DFT results

formula; symmetry; functional; DOS at the Fermi level [per eV per atom]
orthorhombic TiNbCr; Imma, No. 74; DFT (r2SCAN); 0.98